DFT results

formula, case, functional, remark, position of the +1/0 charge transition level relative to the valence-band maximum of 4H-SiC [eV]
C dangling bond (backed by three Si) near the interface of nitrided SiO2 on 4H-SiC(11-20), site 0.8 Å into 4H-SiC from slab interface 2, TASK, one site in one model; one charge is only metastable; the same calculation in HSE06 failed its lab check, -0.53